First-principles data

polar orthorhombic (Pca21) HfO₂ with Lu on 3.12% of the cation sites and Ta on 3.12% of the cation sites, stress-free, one quasi-random Hf30LuTaO64 cell, uniform polarization reversal through the tetragonal structure / r²SCAN+rVV10 / average anion displacement during polarization switching, measured against the cations 0.573 Å / average dynamical charge per anion along the switching path -1.95 e
bare amorphous InGaZnO4, Si atom (bonded to H and 3 N, and to O of the surface) of intact adsorbed SiH(NMe2)3, coverage 0.86 per nm² / r²SCAN on r²SCAN+rVV10 geometries (remark: one small patch, and a learned potential made the glass; at best metastable, as a reacted form is lower; a bond of the surface opens) / Q_Bader of Si (ground state) 2.97 e / q_Bader(Si) with the core hole (hole charge included) 2.64 e / increase in the adsorbate's Bader electron population with the core hole (an overestimate of the charge transfer) 0.29
amorphous Si₄O₅N₂ network, one H2 molecule / rev-vdW-DF2 on r²SCAN+rVV10 geometries (remark: not checked against measurements; a learned potential made the glass) / E_sol (most stable site, vs. free gas, < 0 if bound, median of 5 cells) -0.12 eV
Zn at the Σ17 (410)[001] symmetric tilt grain boundary in fcc Cu, substituting for Cu, 3.79 solute atoms per nm² / PBEsol + Landauer transport (remark: the same calculation in r2SCAN missed its lab check on pure metals' clean boundaries; may not be converged) / solute-induced increase in specific grain boundary resistance -0.014 fΩ m² / AR 0.114 fΩ m² / 1 − T̄ (T̄ = mean electron transmission probability) 11.5 % / Landauer conductance divided by cross-sectional area 1.009 ×10¹⁵ S/m²